Computed values

amorphous InGaZnO4 of low density (5.53 g/cm³), In atom (neighbours O at 2.10, 2.12, 2.14 and 2.23 Å; H at 1.81 Å; nearest metal Ga at 3.16 Å; 1.81 Å from the defect) at interstitial H (charge -1; as H on metal; nearest metals In at 1.8 Å, In at 2.1 Å, Zn at 2.9 Å, In at 3.4 Å and In at 3.5 Å)
functional: LAK ΔSCF on r2SCAN geometries
remark: not checked against measurements; a learned potential made the glass; usually not the lowest form at this charge; without the cell's charged background, about 0.2 eV higher per unit of positive charge
core-level In 3d binding-energy shift (relative to its element's mean in the defect-free film): -0.10 eV

Cu$_2$O (space group Pn$\bar{3}$m), substitutional Mg impurity at the Cu site ($\mathrm{Mg_{Cu}}$), charge +1, atom: Cu with 2 O at 1.86 Å and 1 Cu at 2.32 Å, 5.1 Å from the defect
functional: HSE06 ΔSCF on r2SCAN geometries
remark: such values missed their lab check, which had only other elements
core-level Cu 2p binding-energy shift (relative to the perfect crystal): 0.78 eV

Zr$_5$Pb$_3$Te (space group P6$_3$/mcm), r2SCAN-relaxed structure
functional: r2SCAN+SOC + Boltzmann transport with a constant relaxation time
remark: the same calculation in r2SCAN missed its lab check on Hall coefficients for a constant mean free path
ordinary weak-field Hall coefficient at 295 K (negative if electron-like) (field along a): 32.7 ×10⁻¹⁰ m³/C
ordinary weak-field Hall coefficient at 295 K (negative if electron-like) (field along c): -7.24 ×10⁻¹⁰ m³/C
ordinary weak-field Hall coefficient at 295 K (negative if electron-like) (averaged over directions): 19.4 ×10⁻¹⁰ m³/C

clean TiN(100) slab, surface Ti atom (bonded to 5 N, and to O of the adsorbate; level with the adsorbate-free surface's top heavy atom; one of 2 alike) beside reacted tBuCOOH (split into C5H9O2 (on Ti) and H (on Ti)), adsorbed at a surface density of 0.86 × 10¹⁴ per cm²
functional: PBEsol ΔSCF on r2SCAN+rVV10 geometries
remark: its lab check passed, but had no case like this; other products may be lower
core-level Ti 2p3/2 binding-energy shift (relative to the substrate's own line): 0.34 eV

Sn in place of one Pt atom 4.0 Å below the Si-terminated PtSi(011) surface, axes b < a < c
functional: rev-vdW-DF2
remark: this method missed its lab check on pure metals; metastable, as a structure with a displaced host atom lies lower
substitution energy (Sn taken from solid α-Sn, Pt returned to solid Pt): 3.73 eV

a-In–Ga–Zn–O with cation ratio In:Ga:Zn = 1:1:4, O atom (neighbours Zn at 1.91 Å (which has 4 O), Zn at 1.98 Å (4 O), Zn at 1.99 Å (4 O); 3.39 Å from the defect) at an O vacancy holding one H (charge -1; as H on metal; the missing O was bonded to 1 In and 2 Zn; nearest metals Zn at 1.9 Å, Zn at 1.9 Å, In at 2.5 Å, Zn at 3.0 Å and Ga at 3.1 Å)
functional: DFT-r2SCAN
remark: not checked against measurements; a learned potential made the glass; metals trap two of the electrons, and in HSE06 such forms are almost never as stable as charge +1; includes a lasting rearrangement of the glass; without the cell's charged background, about 0.2 eV higher per unit of positive charge; with the core hole its sign may differ
initial-state O 1s binding-energy shift (relative to its element's mean in the defect-free film): -0.56 eV
initial-state O 1s binding-energy shift (relative to the same atom without the defect): -1.30 eV

cyclo[C(CH$_2$CH$_3$)(SiH)CHCHCHCH](ad) → C2H5C5H4(ad) + SiH(ad) reaction on the Ni termination of δ-Ni$_2$Si(100) (unit cell with b < a < c)
functional: optB88-vdW//rev-vdW-DF2
remark: not checked against measurements
reaction energy (each species adsorbed separately): -0.17 eV

otherwise hydrogen-covered germanium (110) face, band of the bend of GeH bonded to three Ge (2 modes per cell) at the reacting site before the step SiH4(g) → SiH3* + H* (at two bonded surface atoms (bare Ge and bare Ge)), computational cell 1.4 nm² in area
functional: r2SCAN+rVV10
remark: not checked against measurements; this method's intensities are noisy on Si and Ge, and weak ones by twofold or more
infrared intensity (per cell, field normal to the surface): 0.6 km/mol

unsupported 6-cation-layer ZrO$_2$ (001) slab cleaved from the monoclinic P21/c phase, exchange of one O for 2 Cl on both faces, 1 per face per 27 Å² cell
functional: HSE06 on r2SCAN+rVV10 geometries
remark: not checked against measurements; the k-mesh can miss a band edge
electron affinity (from the bulk band edge, mean of both faces): 3.88 eV

the gas-phase dissociative ionization e⁻ + FeCp(CO)2 → Fe(CO)2⁺ + Cp + 2 e⁻
functional: ωB97M-V//ωB97X-D3(BJ)
remark: not checked against measurements
thermochemical threshold energy at 0 K: 10.11 eV

decomposition of surface-bound AlBr$_2$ to surface-bound AlBr and bromine adatom on W(110)
functional: rev-vdW-DF2
remark: the barrier may be far too high, as the path may not begin at the reactant's lowest pose; the path may not begin at the reactant's pose; the saddle is mainly another motion than the bond's breaking
Al-Br distance in the transition state (breaking bond): 2.51 Å
magnitude of the transition state's imaginary frequency (rigid slab): 29 cm-1
net Bader charge on the adsorbate in the transition state: -0.19 e
zero-point correction to the forward barrier: -0.01 eV

bare monoclinic HfO2(001), surface Hf atom (bonded to 6 O; 1.1 Å below the surface's top heavy atom; one of 4 alike)
functional: HSE06 ΔSCF on r2SCAN+rVV10 geometries
remark: its lab check passed, but had no case like this; the surface is metastable, as it has a lower form; its calibration, in a metal, may not carry over; less sure for a transition metal in a compound
core-level Hf 4f7/2 binding energy (from the vacuum level, calibrated to one measured line): 21.96 eV